Calculated properties

Calculations on the bcc Mo(110) / P63/mmc Al3Ir(11-20) junction (bottom layer first, 9 lower to 1 upper surface cells, strain at most 2.8%, close-packed rows parallel) with DFT (r2SCAN) (remark: an idealized interface) yield a net Bader charge per area of the lower Mo of -2.3 e/nm² and a net Bader charge per area of the upper Al3Ir of 2.3 e/nm².
With DFT (r2SCAN), we obtain for the bcc Mo(110) / 3 atomic planes of O-terminated monoclinic MoO2(010) / bcc Mo(110) junction (lowest layer named first, shared in-plane supercell holding 12:3:12 surface cells, peak strain 2.8%, angle between close-packed rows across the lower interface 12°, across the upper 12°) (remark: an idealized interface; a layer is distorted or partly rebuilt; a lower structure may exist) a net Bader charge per area of the lower Mo of 6.0 e/nm², a net Bader charge per area of the MoO2 of -11.9 e/nm² and a net Bader charge per area of the upper Mo of 6.0 e/nm².
With DFT (r2SCAN), we obtain for the bcc Mo(110) / Pnma Ru2Si(010) junction (listed bottom to top, common cell with 11:2 surface unit cells, peak strain 0.4%, successive crystals' close-packed directions rotated 6°) (remark: an idealized interface) a net Bader charge per area of the lower Mo of 3.0 e/nm² and a net Bader charge per area of the upper Ru2Si of -3.0 e/nm².
With DFT (r2SCAN), we obtain for the bcc-Mo(110)/hcp-Re(0001)/bcc-Mo(110) trilayer with 4 atomic layers of Re (lowest layer named first, shared in-plane supercell holding 14:15:14 surface cells, peak strain 0.9%, angle between close-packed rows across the lower interface 11°, across the upper 11°) (remark: an idealized interface) a net Bader charge per area of the lower Mo of 2.3 e/nm², a net Bader charge per area of the Re of -4.6 e/nm² and a net Bader charge per area of the upper Mo of 2.3 e/nm².
With r2SCAN+rVV10, we obtain for the bcc Mo(110) / one sheet of graphene / fcc Cu(111) junction (layers listed bottom up, coincidence at 7:9:9 surface cells, strain ≤ 2.4%, successive twists 6° then 0° between close-packed directions, zigzag direction for the 2D sheet) (remark: an idealized interface) a net Bader charge per area of the lower Mo of 4.1 e/nm², a net Bader charge per area of the graphene of -4.6 e/nm² and a net Bader charge per area of the upper Cu of 0.5 e/nm².
Calculations on the contact between the (110) face of body-centered cubic molybdenum and the (001) face of HfSi2 in the C49 structure (listed bottom to top, common cell with 12:3 surface unit cells, peak strain 2.9%, successive crystals' close-packed directions rotated 17°) with DFT (r2SCAN) (remark: an idealized interface) yield a net Bader charge per area of the lower Mo of 0.5 e/nm² and a net Bader charge per area of the upper HfSi2 of -0.5 e/nm².
With DFT (r2SCAN), we obtain for the bcc Mo(110)/fcc Rh(111) interface (listed bottom to top, common cell with 5:6 surface unit cells, peak strain 2.2%, successive crystals' close-packed directions rotated 19°) (remark: an idealized interface) a net Bader charge per area of the lower Mo of 4.2 e/nm² and a net Bader charge per area of the upper Rh of -4.2 e/nm².
Calculations on the bcc Mo(110) / Ir2Si-terminated MnP-type IrSi(101) junction (listed from the bottom up, matched at 15:4 surface cells, strained by up to 2.7%, close-packed rows parallel) with DFT (r2SCAN) (remark: an idealized interface; a lower structure may exist) yield a net Bader charge per area of the lower Mo of 4.0 e/nm² and a net Bader charge per area of the upper IrSi of -4.0 e/nm².